Simulation summary

Formula, Symmetry, Case, experiment, Method, Result
TaTiVHfS8, P2/m, -, -, vdW-DF2, theoretical energy gap 0.00 eV
W2CoAg4Cu, P4/mmm, -, -, r2SCAN, DOS near EF (about ±0.2 eV) 0.981 states/eV per atom
MgScAl6, P4/mmm, -, -, r2SCAN, a 5.793 angstrom; ρ 2.793 g/cm³; average nearest-neighbor distance 2.889 angstrom
W5Co, Cmmm, -0.75% [100] uniaxial strain, -, PBEsol, mean atomic volume 14.9 Å^3/atom
Pt4Ni3, R3, spins ferromagnetic, -, r2SCAN, DOS near EF (about ±0.4 eV) 1.008 states/eV per atom; electron spin polarization in an energy window around EF -53.05 %; maximum local spin moment 0.988 μ_B
In3AlN3As, Pm, biaxially strained by +1.2% in the (100) plane, -, r2SCAN, mean atomic volume 17.2 Å^3/atom
Li2ThBi2, P-3m1, -, -, TM, theoretical energy gap 0.41 eV
Li2CdSTe, P3m1, biaxially strained by +1.5% in the (0001) plane, -, HSE06, relative change in the (0001) interplanar spacing -1.041 %
Na2CdSnSe4, I-4, keeping the Na2MnSnSe4 lattice, -, HSE06, theoretical energy gap 2.27 eV
Co3RuAg6Cu6, Pm, -0.5% [100] uniaxial strain, -, PBEsol, theoretical energy gap 0.00 eV
La2FeTe, R-3m, keeping the La2GaTe lattice, -, WC, DOS near EF (about ±0.2 eV) 1.582 states/eV per atom; mean carrier speed at the Fermi energy 1.801 10⁵ m/s; electron spin polarization in an energy window around EF -48.33 %; maximum local spin moment 2.224 μ_B
W2MoSe4Te2, P3m1, biaxially strained by +0.75% in the (0001) plane, -, r2SCAN+D3(BJ), E_strain 1.534 meV per atom; mean biaxial stress (tension positive) 1.502 GPa
α-Mg2V2O7, P2_1/c, -, -, HSE06, theoretical min. direct gap 4.923 eV
HfZr2Pt4Ge4, Immm, -, -, r2SCAN, mean atomic volume 17.1 Å^3/atom
cubic perovskite KNbO3, -, at 8 gigapascals, KNbO3 (Amm2) at ambient pressure: refractive index 2.33 (at 633 nm), HSE06+BSE, refractive index at λ = 589 nm from the Bethe–Salpeter equation 2.565
Ni3C2, P4/mbm, at 6 gigapascals, -, PBEsol, mean atomic volume 8.5 Å^3/atom